First-principles data

[r2SCAN meta-GGA] Ti4CoGa3 [P4/mmm] (remark: metallic, and in good metals electrons carry most of the heat): bulk-to-shear modulus ratio = 1.97, longitudinal sound velocity = 5.85 km/s, transverse sound velocity = 3.22 km/s, average sound velocity = 3.59 km/s, TD = 434 K, κL,min = 1.1 W m⁻¹ K⁻¹
[HSE06 hybrid DFT] CsZnPdF5 [Imma]: calculated band gap Eg = 2.92 eV
[r2SCAN meta-GGA] TiPdPtCu [I-4m2]: Ti 3d contribution to N(EF) in states per eV per Ti atom = 0.98, Pd 4d contribution to N(EF) in states per eV per Pd atom = 0.11, Pt 5d contribution to N(EF) in states per eV per Pt atom = 0.14, Cu 3d contribution to N(EF) in states per eV per Cu atom = 0.11
[r2SCAN meta-GGA] CaScH5 [C2/c]: occupation n_3d per Sc atom = 1.7, VBM-referenced center of mass of the occupied Sc 3d partial DOS = -2.13 eV, occupation n_1s per H atom = 1.4, VBM-referenced center of mass of the occupied H 1s partial DOS = -2.67 eV
[r2SCAN meta-GGA] TiFe6Ge6 [P6/mmm]: real part of the dielectric function at 633 nm = 4.1, Im(ε) at 633 nm = 26
[r2SCAN+rVV10] Gd4CoAt5 [P-1]: occupation n_5d per Gd atom = 2.1, occupied Gd 5d band center relative to the Fermi level = -2.48 eV, occupation n_4f per Gd atom = 7.1, occupied Gd 4f band center relative to the Fermi level = -5.91 eV, occupation n_3d per Co atom = 7.8, occupied Co 3d band center relative to the Fermi level = -2.08 eV
[r2SCAN meta-GGA] SrGeWO6 [P312]: effective hole mass parallel to the ab plane = 7.3 m₀, effective hole mass along the crystallographic c axis = 3.6 m₀
[HSE06 hybrid DFT] Na2LiPS4 [I-42m]: calculated band gap Eg = 3.41 eV